Simulation summary

In-Ga-Zn oxide (amorphous, 4:1:1 metal atomic ratio), In atom (bonded to 6 O; 2.68 Å from the defect) at interstitial H (charge +1; as a hydroxyl; nearest metals In at 2.7 Å, Zn at 2.7 Å, Zn at 2.8 Å, In at 2.8 Å and In at 2.9 Å) by r2SCAN (remark: such values missed their lab check, which had only other elements; a learned potential made the glass) -> ¹¹⁵In NQCC (C_Q) -160 MHz, electric field gradient asymmetry parameter 0.73
amorphous In-Ga-Zn oxide (In:Ga:Zn = 2:3:1), In atom (bonded to 4 O; to 5 O without the defect; 3.43 Å from the defect) at interstitial H (charge +1; as a hydroxyl; nearest metals Ga at 2.4 Å, In at 2.5 Å, Ga at 2.5 Å, Ga at 2.8 Å and Ga at 3.0 Å) by r2SCAN (remark: such values missed their lab check, which had only other elements; a learned potential made the glass; includes a lasting rearrangement of the glass; the sign means little, as η is near 1) -> ¹¹⁵In NQCC (C_Q) 153 MHz, electric field gradient asymmetry parameter 0.93
In-Ga-Zn oxide (amorphous, 2:1:3 metal atomic ratio), In atom (bonded to 5 O at 2.06 to 2.30 Å), quenched sample no. 4, free of defects by HSE06 on r2SCAN geometries (remark: such values missed their lab check, which had only other elements; a learned potential made the glass) -> ¹¹⁵In NQCC (C_Q) -277 MHz
amorphous In2O3 (a-In2O3), In atom (bonded to 5 O and 2 H; to 6 O without the defect; 2.02 Å from the defect) at an O vacancy holding two H (charge 0; as two H on metals; the missing O was bonded to 4 In; nearest metals In at 2.0 Å, In at 2.2 Å, In at 2.3 Å, In at 2.4 Å and In at 3.3 Å) by LAK on r2SCAN geometries (remark: such values missed their lab check, which had only other elements; a learned potential made the glass) -> ¹¹⁵In NQCC (C_Q) -94 MHz
In-Ga-O in the amorphous phase (In:Ga at. ratio 3:1), In atom (bonded to 6 O; to 5 O without the defect; 2.56 Å from the defect) at interstitial H (charge -1; as a hydroxyl; nearest metals In at 2.6 Å, In at 2.6 Å, In at 2.7 Å, In at 2.7 Å and In at 3.1 Å) by HSE06 on r2SCAN geometries (remark: such values missed their lab check, which had only other elements; a learned potential made the glass; metals trap two of the electrons, and in HSE06 such forms are almost never as stable as charge +1; includes a lasting rearrangement of the glass) -> ¹¹⁵In NQCC (C_Q) 261 MHz
amorphous In-Ga-Zn oxide (In:Ga:Zn = 3:1:1), In atom (bonded to 5 O; to 6 O without the defect; 2.17 Å from the defect) at an O vacancy (charge +2; the missing O was bonded to 2 In and 2 Zn; nearest metals In at 2.0 Å, In at 2.2 Å, Zn at 2.6 Å, Zn at 2.9 Å and Zn at 3.1 Å) by HSE06 on r2SCAN geometries (remark: such values missed their lab check, which had only other elements; a learned potential made the glass; includes a lasting rearrangement of the glass) -> ¹¹⁵In NQCC (C_Q) 114 MHz
In-Zn-O in the amorphous phase (In:Zn at. ratio 5:1), In atom (bonded to 5 O; 3.67 Å from the defect) at an O vacancy (charge +2; the missing O was bonded to 3 In; nearest metals In at 2.5 Å, In at 2.6 Å, In at 2.6 Å, In at 3.4 Å and In at 3.4 Å) by HSE06 on r2SCAN geometries (remark: such values missed their lab check, which had only other elements; a learned potential made the glass) -> ¹¹⁵In NQCC (C_Q) 178 MHz
In-Ga-Zn oxide (amorphous, 1:4:1 metal atomic ratio), In atom (bonded to 5 O; to 6 O without the defect; 2.39 Å from the defect) at an O vacancy holding one H (charge +1; as H on metal; the missing O was bonded to 1 In, 2 Ga and 1 Zn; nearest metals Ga at 1.8 Å, Zn at 2.1 Å, Ga at 2.3 Å, In at 2.4 Å and Ga at 3.5 Å) by HSE06 on r2SCAN geometries (remark: such values missed their lab check, which had only other elements; a learned potential made the glass) -> ¹¹⁵In NQCC (C_Q) 105 MHz
amorphous In-Ga oxide (In:Ga = 2:1), In atom (bonded to 6 O; 2.50 Å from the defect) at an O vacancy holding two H (charge +2; as one H on metal and a hydroxyl; the missing O was bonded to 4 In; nearest metals In at 2.1 Å, In at 2.2 Å, In at 2.5 Å, In at 2.6 Å and Ga at 3.6 Å) by HSE06 on r2SCAN geometries (remark: such values missed their lab check, which had only other elements; a learned potential made the glass) -> ¹¹⁵In NQCC (C_Q) -284 MHz
In-Ga-Zn oxide (amorphous, 1:2:1 metal atomic ratio), In atom (bonded to 5 O; 3.75 Å from the defect) at an O vacancy (charge 0; the missing O was bonded to 2 In and 1 Ga; nearest metals Zn at 1.5 Å, Ga at 1.8 Å, In at 2.2 Å, In at 2.4 Å and In at 3.7 Å) by LAK on r2SCAN geometries (remark: such values missed their lab check, which had only other elements; a learned potential made the glass) -> ¹¹⁵In NQCC (C_Q) -179 MHz
In-Ga-O in the amorphous phase (In:Ga at. ratio 1:2), In atom (bonded to 6 O; to 5 O without the defect; 3.23 Å from the defect) at an O vacancy (charge +2; the missing O was bonded to 3 Ga; nearest metals Ga at 2.0 Å, Ga at 2.1 Å, Ga at 2.2 Å, In at 3.2 Å and Ga at 3.7 Å) by LAK on r2SCAN geometries (remark: such values missed their lab check, which had only other elements; a learned potential made the glass; includes a lasting rearrangement of the glass; the sign means little, as η is near 1) -> ¹¹⁵In NQCC (C_Q) -300 MHz
amorphous In-Ga-Zn oxide (In:Ga:Zn = 3:2:1), In atom (bonded to 6 O; 3.45 Å from the defect) at an O vacancy holding one H (charge -1; as H on metal; the missing O was bonded to 2 In and 2 Ga; nearest metals Ga at 1.7 Å, Ga at 1.9 Å, In at 2.9 Å, In at 3.4 Å and In at 3.4 Å) by LAK on r2SCAN geometries (remark: such values missed their lab check, which had only other elements; a learned potential made the glass; it may ionize in a larger cell; metals trap two of the electrons, and in HSE06 such forms are almost never as stable as charge +1; includes a lasting rearrangement of the glass) -> ¹¹⁵In NQCC (C_Q) 105 MHz
a-InGaZnO4 cooled at a rate of 270 × 10¹² K/s, In atom (with a share of the trapped electrons; neighbours O at 2.08, 2.10 and 2.23 Å; nearest metal Zn at 2.66 Å; 1.57 Å from the defect) at an O vacancy with one H 3.5 Å away (charge -1; as H on metal; the missing O was bonded to 1 In and 3 Zn; the metals nearest to the vacant site are In at 1.6 Å, In at 1.8 Å, Zn at 2.0 Å, Zn at 3.6 Å and In at 3.9 Å) by HSE06 on r2SCAN geometries (remark: such values missed their lab check, which had only other elements; a learned potential made the glass; metals trap two of the electrons, and in HSE06 such forms are almost never as stable as charge +1; includes a lasting rearrangement of the glass) -> ¹¹⁵In NQCC (C_Q) 346 MHz, electric field gradient asymmetry parameter 0.88
amorphous In-Ga-Zn oxide (In:Ga:Zn = 2:1:2), In atom (bonded to 4 O; 3.57 Å from the defect) at an O vacancy holding one H (charge +1; as H on metal; the missing O was bonded to 1 In, 1 Ga and 1 Zn; nearest metals Ga at 1.9 Å, Zn at 2.2 Å, Zn at 2.7 Å, In at 3.0 Å and Ga at 3.7 Å) by LAK on r2SCAN geometries (remark: such values missed their lab check, which had only other elements; a learned potential made the glass) -> ¹¹⁵In NQCC (C_Q) -198 MHz
amorphous In-Ga-Zn oxide (In:Ga:Zn = 5:1:6), In atom (bonded to 5 O at 2.09 to 2.19 Å), defect-free, quenched sample 5 by HSE06 on r2SCAN geometries (remark: such values missed their lab check, which had only other elements; a learned potential made the glass) -> ¹¹⁵In NQCC (C_Q) 155 MHz
amorphous In-Zn oxide (In:Zn = 1:1), In atom (bonded to 5 O at 2.09 to 2.24 Å), defect-free, quenched sample 7 by HSE06 on r2SCAN geometries (remark: such values missed their lab check, which had only other elements; a learned potential made the glass) -> ¹¹⁵In NQCC (C_Q) 242 MHz
In-Zn-O in the amorphous phase (In:Zn at. ratio 1:5), In atom (bonded to 5 O; 3.35 Å from the defect) at an O vacancy holding one H (charge +1; as H on metal; the missing O was bonded to 4 Zn; nearest metals Zn at 1.9 Å, Zn at 2.0 Å, Zn at 2.2 Å, Zn at 2.3 Å and Zn at 2.7 Å) by LAK on r2SCAN geometries (remark: such values missed their lab check, which had only other elements; a learned potential made the glass) -> ¹¹⁵In NQCC (C_Q) -158 MHz
In-Ga-O in the amorphous phase (In:Ga at. ratio 1:5), In atom (bonded to 5 O at 2.04 to 2.23 Å), quenched sample no. 5, free of defects by HSE06 on r2SCAN geometries (remark: such values missed their lab check, which had only other elements; a learned potential made the glass) -> ¹¹⁵In NQCC (C_Q) 333 MHz
In-Ga-O in the amorphous phase (In:Ga at. ratio 1:1), In atom (bonded to 6 O; 3.88 Å from the defect) at an O vacancy holding two H (charge 0; as two H on metals; the missing O was bonded to 2 In and 1 Ga; nearest metals Ga at 1.7 Å, In at 2.2 Å, In at 2.2 Å, In at 3.6 Å and Ga at 3.7 Å) by LAK on r2SCAN geometries (remark: such values missed their lab check, which had only other elements; a learned potential made the glass) -> ¹¹⁵In NQCC (C_Q) -187 MHz
In-Ga-Zn oxide (amorphous, 2:1:1 metal atomic ratio), In atom (with a share of the trapped electrons; neighbours O at 2.18, 2.22, 2.24 and 2.34 Å; nearest metal In at 2.88 Å; 2.0 Å from the defect) at an O vacancy holding one H (charge -1; as H on metal; the missing O was bonded to 3 In and 1 Zn; nearest metals Zn at 1.7 Å, In at 1.9 Å, In at 2.0 Å, In at 2.4 Å and Ga at 3.7 Å) by LAK on r2SCAN geometries (remark: such values missed their lab check, which had only other elements; a learned potential made the glass; it may ionize in a larger cell; metals trap two of the electrons, and in HSE06 such forms are almost never as stable as charge +1) -> ¹¹⁵In NQCC (C_Q) -205 MHz, electric field gradient asymmetry parameter 0.41
In-Zn-O in the amorphous phase (In:Zn at. ratio 1:2), In atom (bonded to 6 O; 3.50 Å from the defect) at an O vacancy holding two H (charge 0; as two H on metals; the missing O was bonded to 1 In and 3 Zn; nearest metals Zn at 1.8 Å, In at 1.8 Å, Zn at 2.2 Å, Zn at 2.7 Å and In at 3.2 Å) by r2SCAN (remark: such values missed their lab check, which had only other elements; a learned potential made the glass; the sign means little, as η is near 1) -> ¹¹⁵In NQCC (C_Q) -106 MHz, electric field gradient asymmetry parameter 0.91
In-Zn-O in the amorphous phase (In:Zn at. ratio 2:1), In atom (bonded to 5 O; 3.22 Å from the defect) at an O vacancy holding two H (charge +2; as one H on metal and a hydroxyl; the missing O was bonded to 3 In and 1 Zn; nearest metals In at 2.1 Å, In at 2.1 Å, In at 2.6 Å, Zn at 2.9 Å and In at 3.2 Å) by r2SCAN (remark: such values missed their lab check, which had only other elements; a learned potential made the glass; the sign means little, as η is near 1) -> ¹¹⁵In NQCC (C_Q) 157 MHz, electric field gradient asymmetry parameter 0.95
In-Ga-Zn oxide (amorphous, 10:1:1 metal atomic ratio), In atom (neighbours O at 2.10, 2.18, 2.21, 2.25 and 2.43 Å; H at 1.83 Å; nearest metal Zn at 3.14 Å; 1.83 Å from the defect) at an O vacancy holding two H (charge 0; as two H on metals; the missing O was bonded to 2 Ga and 1 Zn; nearest metals Ga at 1.6 Å, Ga at 2.1 Å, Zn at 2.1 Å, Ga at 3.2 Å and In at 3.5 Å) by LAK on r2SCAN geometries (remark: such values missed their lab check, which had only other elements; a learned potential made the glass; includes a lasting rearrangement of the glass) -> ¹¹⁵In NQCC (C_Q) 151 MHz, electric field gradient asymmetry parameter 0.65